Compound  Case  Method  Remark  Isotropic part of the ⁶⁷Zn hyperfine interaction [MHz]  Principal value of A(⁶⁷Zn) with the smallest magnitude [MHz]  ⁶⁷Zn hyperfine principal value (intermediate in magnitude) [MHz]  ⁶⁷Zn hyperfine coupling A_zz (largest-magnitude principal value) [MHz]
a-Ga-Zn-O (cation ratio Ga:Zn = 1:5)  Zn atom (neighbours O at 1.96, 1.99, 2.00 and 2.02 Å; nearest metal Ga at 2.94 Å; 4.1 Å from the defect) at interstitial H (charge 0; as H on metal; nearest metals Zn at 1.7 Å, Zn at 1.7 Å, Zn at 2.4 Å, Ga at 3.0 Å and Ga at 3.3 Å)  r²SCAN  a learned potential made the glass; the isotropic part lacks core polarization; this form is never the stable one in HSE06  -8.1  -6.6  -7.9  -10.0